Calculated properties

Task: estimate the HSE06 result for CsIF2 in R-3m.
Answer: calculated band gap E_g 3.91 eV

Task: estimate the DSH result for C12H16CdN2S8 in C2/m ((010) in-plane biaxial strain of +1.6%, no out-of-plane cell relaxation).
Answer: calculated band gap E_g 3.73 eV